First-principles data

Calculations on CuMn4GaSe8 (I-4m2) with DFT (PBEsol) yield an average DOS within approximately ±0.4 eV of the Fermi level of 0.653 states/eV per atom, a DOS spin polarization near EF of -4.03 % and a largest local spin magnetic moment μ_spin of 3.415 μB. With hybrid DFT (HSE06), we obtain for a Si-for-As substitution (next to 3 Ir and 6 Zr) in ZrIrAs (P31m) (1 in every 9 substituted) (remark: doubtful: the average over energy may be far from the value at the Fermi level itself, and can even change the other way) an average DOS within approximately ±0.4 eV of the Fermi level of 0.426 states/eV per atom.